Simulation summary

[vdW-DF2] LaY(11-20) slab in P3m1, No. 156, film 3.7 angstroms in thickness: calculated band gap = 0.00 eV; vs observed: bulk LaY (phase not stated): band gap 0 eV (a metal, no gap)
[PBEsol] ZrTiSi2O8 in P-4m2, No. 115: calculated band gap = 4.12 eV
[PBE] CuPt-ordered Ga0.5Al0.5As(11-20) slab, film 4.0 angstroms in thickness: calculated band gap = 1.69 eV
[HSE06] spinel CdRh2O4: calculated band gap = 2.85 eV
[PBE] cubic InN(110) slab, film 7.1 angstroms in thickness: calculated band gap = 0.62 eV; vs observed: bulk InN (zincblende, F-43m): band gap 0.61 eV (direct)
[PBEsol] ordered Ga0.5Al0.5N in P3m1, No. 156: calculated band gap = 2.85 eV
[PBE] Mg2ZnO3 in Cmc2_1, No. 36: calculated band gap = 2.50 eV
[r2SCAN+rVV10] SnPS3 in R-3, No. 148: calculated band gap = 1.68 eV
[HSE06@PBE] ordered Hf0.25Zr0.75Se2 in P-3m1, No. 164 (remark: doubtful: the step to a band edge, which was taken from another method's bands, may not hold here): calculated band gap = 0.84 eV
[PBEsol] anatase-type ZrO2 in I41/amd, (110) surface, 4.2 Å film: calculated band gap = 2.72 eV; vs observed: bulk ZrO2 (phase not stated): band gap 5.7 eV (approximate)
[HSE06] CrF2(010) slab in P2_1/c, No. 14, film 11.6 angstroms in thickness: calculated band gap = 1.55 eV
[PBE] SnGeSSe(11-20) slab in R3m, No. 160, film 6.0 angstroms in thickness: calculated band gap = 0.92 eV
[PBEsol] Al2Ga2CO4 in Cc, No. 9: calculated band gap = 3.25 eV
[PBE] CoPtSi2 in Pmc21, (010) surface, 5.9 Å film: calculated band gap = 0.00 eV
[PBE] V3Mn(010) slab in Cmmm, No. 65, film 4.2 angstroms in thickness (remark: doubtful): calculated band gap = 0.00 eV
[HSE06] BiBr in C2/m, No. 12: calculated band gap = 1.13 eV